We ran HSE06-D3(BJ)//r2SCAN+rVV10 on the etch step (*Si)2SiBr2 → the surface without it + SiBr2(g) (SiBr2 leaving; once the site has reacted with 1 HBr) on mono-Br-terminated Si(111), one Br per top-layer Si (simulation cell with a 1.15 nm² cross-section parallel to the surface) (remark: not checked against measurements; includes the strain of a crowded layer; other bonds change too) and found that its reaction energy (to the adsorbed products, before desorption) is 0.68 eV.

We ran r2SCAN+rVV10 on the reaction N2H4(g) → NH2* + NH2* (dissociative adsorption; NH2 goes to the N rest atom and NH2 to the Ga adatom) at an adatom and the nearest rest atom (bare Ga and bare N) on clean GaN(000-1)-2×2 with Ga adatoms (1.05 nm² cell) and found that its zero-point correction to the activation barrier (from the adsorbed state) is -0.09 eV, its zero-point correction to the transition-state energy (relative to the separated reactants) is 0.00 eV, its zero-point correction to the adsorption energy before reaction is 0.10 eV and its zero-point correction to the reaction energy (from the separated reactants to the product) is 0.01 eV.

When the aqueous conversion of [RuO3(OH)(H2O)] (trigonal bipyramidal, doublet) to [RuO3(OH)] (tetrahedral, doublet) (balancing H2O in the liquid state) is calculated with ωB97M-V/SMD//B3LYP-D4 with 12 explicit outer waters and a learned potential's vibrations (remark: not checked against measurements; unsure by about 10 kJ/mol; spin-contaminated), the standard Gibbs energy change at 25 °C is 8.0 kJ/mol.

When an O atom (bonded to 1 In, 1 Ga and 1 Zn; 3.51 Å from the defect) at interstitial H (charge -1; as a hydroxyl; nearest metals Zn at 2.4 Å, Ga at 2.5 Å, Ga at 2.5 Å, In at 2.7 Å and Zn at 3.2 Å) in amorphous InGaZnO4 is calculated with DFT-r2SCAN (remark: such values missed their lab check; a learned potential made the glass; metals trap two of the electrons, and in HSE06 such forms are almost never as stable as charge +1; includes a lasting rearrangement of the glass), the quadrupole coupling C_Q of ¹⁷O is 4.39 MHz and the field-gradient asymmetry η is 0.87.